{"compound": "YCu3O4", "space_group": "Pm-3n", "system": "neutral Y vacancy, 32-atom cell", "method": "PBEsol+DMFT", "maximum PM-phase persistent d-shell moment [μ_B]": 0.662, "largest instantaneous d-shell magnetic moment [μ_B]": 0.879}
{"compound": "cubic MnTiW2(110) slab", "space_group": "F-43m, #216", "system": "film 6.5 angstroms in thickness", "method": "MACE-MPA-0 (machine-learned potential)", "surface energy per unit area [J m-2]": 2.67}
{"compound": "tetragonal CdCsLiTe2", "space_group": "I-4m2, #119", "method": "PET-OMat-S (machine-learned potential)", "VRH shear modulus G [GPa]": 9.24, "polycrystalline Young's modulus (Hill) [GPa]": 23.36, "elastic stiffness c11 [GPa]": 37.57, "elastic stiffness c12 [GPa]": 6.54, "elastic stiffness c13 [GPa]": 9.87, "elastic stiffness c33 [GPa]": 23.46}
{"compound": "monoclinic MoSeTe3Ti", "space_group": "C2/m, #12", "system": "nanosheet, thickness of 2 layers", "method": "HSE", "theoretical bandgap energy [eV]": 0.00}
{"compound": "CaCu5-type Pt5Sr", "system": "aluminum incorporated on the platinum sublattice (Al_Pt) (6-fold site), 1-in-30 replacement", "method": "r²SCAN", "a-axis lattice constant [Å]": 5.460, "unit-cell parameter c [Å]": 4.342, "average distance from the impurity site to the 6 nearest atoms [Å]": 2.630, "volume change per atom [%]": 0.000}
{"compound": "trigonal Ba3OS2", "space_group": "P-3m1, #164", "system": "neutral sulfur interstitial (S_i), 24-site supercell", "method": "DD-r2SCANH", "theoretical largest energy gap near the Fermi level [eV]": 3.668, "theoretical E_LUMO − E_HOMO [eV]": 3.668}
{"compound": "C2NZr6", "system": "film, in (101) orientation,, film thickness ca. 10 Å, Miller indices {301} in the underlying tetragonal lattice, Si substitution at the outermost C positions", "method": "HSE12s", "remark": "doubtful: this k-mesh is coarse for a metal", "electron work function [eV]": 4.81}
{"compound": "L10 IrNb", "system": "calcium incorporated on the iridium sublattice (Ca_Ir), 1-in-16 replacement", "method": "r2SCAN+rVV10+SOC", "ΔE_sub [eV]": 3.33}
{"compound": "Pt3Ni4", "space_group": "R3m", "system": "(11-20) surface, 4.0 Å film", "method": "GGA-PBEsol", "density of states within about 0.2 eV of the Fermi energy [states/eV per atom]": 1.746, "spin polarization near EF [%]": -68.81, "largest on-site spin moment [μ_B]": 0.970}
{"compound": "tetragonal CaGeMg(001) slab", "space_group": "P4/nmm, #129", "system": "film 14.6 angstroms in thickness", "method": "DFT-LDA", "remark": "doubtful: it includes the strain energy of another functional's geometry", "surface energy per unit area [J m-2]": 0.62}
{"compound": "tetragonal Ni4Ru", "space_group": "I4/m, #87", "system": "neutral nickel vacancy (V_Ni), Ru-rich environment, 30 atoms per supercell", "method": "HSE", "remark": "doubtful: it includes the strain energy of another functional's geometry", "defect formation enthalpy ΔHf [eV]": 1.87}
{"compound": "orthorhombic Cu2O3Si(110) slab", "space_group": "Cmc21, #36", "system": "film 4.7 angstroms in thickness", "method": "HSE", "surface energy per unit area [J m-2]": 0.47}
{"compound": "rhombohedral BiIn5", "space_group": "R32, #155", "method": "r2SCAN+SOC", "theoretical bandgap energy [eV]": 0.00}
{"compound": "platinum disulphide", "system": "neutral sulfur vacancy (V_S) in a sheet, 36-site supercell", "method": "HSE", "remark": "doubtful", "electron affinity [eV]": 4.80}
{"compound": "GaAl2BP4", "space_group": "P3m1", "system": "(11-20) surface, 5.5 Å film", "method": "HSE03", "ionization potential [eV]": 5.43}
{"compound": "orthorhombic MgSe4TeZn4(010) slab", "space_group": "Imm2, #44", "system": "film 8.2 angstroms in thickness", "method": "DFT-LDA", "electron affinity [eV]": 3.97}